First-principles data

tetragonal In3Ru [P42/mnm, tetragonal]
functional: BLYP
atomic volume: 25 Å³ per atom

VAu4 [C2/m]
functional: WC
magnetic moment: 0.0 μ_B/atom
experimental value: VAu4 (Ni4Mo type, I4/m): saturation moment per atom = 0.184 μB